Simulation summary

Formula  Space group  System  Functional  Average DOS within approximately ±0.4 eV of the Fermi level [states/eV per atom]  Maximum local spin moment [μB]
NiCo2W  I4/mmm  external pressure of 5 GPa  PBEsol  1.085  0.303